Simulation summary

FeNb3Se8S2 [Pm] by r2SCAN+rVV10 -> volume 21.3 Å³/atom
CeHf$_7$O$_{16}$ [P-1] by r2SCAN -> volume 11.9 Å³/atom